First-principles data

## Cs2 Se5 (P212121), spin-restricted
r²SCAN+rVV10 results
theoretical density: 4.24 g/cm3
cohesive energy of the solid: 2.87 eV/atom